r2SCAN meta-GGA gives a Ga atom (neighbours O at 1.84, 1.89, 1.95, 2.01 and 2.02 Å; nearest metal Ga at 2.81 Å; 4.15 Å from the defect) at an O vacancy (charge +1; the missing O was bonded to 2 Ga and 2 Zn; nearest metals Ga at 1.8 Å, Zn at 2.0 Å, Zn at 2.2 Å, Ga at 2.3 Å and Ga at 3.2 Å) in amorphous Ga-Zn mixed oxide with a molar Ga-to-Zn ratio of 5:1 (remark: not checked against measurements; a learned potential made the glass; this method's Ga and In couplings were 30 to 70% too small in two measured radicals; the isotropic part lacks core polarization; this form is never the stable one in HSE06) a Ga-69 isotropic HFCC of 103 MHz, a principal value of A(⁶⁹Ga) with the smallest magnitude of 99.0 MHz, a ⁶⁹Ga hyperfine coupling Ayy (intermediate-magnitude principal value) of 100 MHz and a largest-magnitude ⁶⁹Ga A-tensor principal component of 110 MHz.
ωB97X-D3(BJ) predicts that the gas-phase silylation WOCl4 + SiH2Cl2 → WO(SiHCl2)Cl3 + HCl has a new W–Si bond length in the first product of 2.56 Å, a MBO of the newly formed W–Si bond in product 1 of 0.83, a partial atomic charge (Hirshfeld) on W in product 1 of 0.57 e, a H-Cl bond length in the second product (bond formed by the reaction) of 1.28 Å and a MBO of the newly formed H–Cl bond in product 2 of 0.99.